First-principles data

Compound; Space group; Functional; Remark; Energy of formation [eV per atom]
MgGeAs2O8; C2/m; MACE-MPA-0 (machine-learned potential); -; -1.71
Cu3PS4 (copper thiophosphate); I-42m; r2SCAN+D4; doubtful: it includes the strain energy of another functional's geometry; -0.42
InCuMgTeS2; Cm; DFT-PBEsol; -; -0.65
La2OSeF2; R-3m; MS1; doubtful: it includes the strain energy of another functional's geometry; -3.55
CaPd2Sb; R-3m; DFT-HSE06; -; -0.92
chromium germanide (CrGe2); P6_222; DFT-PBEsol; -; 0.00
Cu2CdSnSeS3; Cm; DFT-PBEsol; -; -0.42
magnesium cadmium zinc oxide (MgCdZn4O6); P3m1; DFT-r2SCAN; -; -1.74
barium silver tin telluride (BaAg2SnTe4); I222; r2SCAN+D3(BJ); -; -0.63
magnesium zinc telluride (MgZn4Te5); R-3m; DFT-PBEsol; -; -0.28
Zn2Be3S3Se2; R3m; PET-OMat-S (machine-learned potential); -; -0.80
NbAg3Se2Te2; Cmm2; DFT-r2SCAN; -; -0.41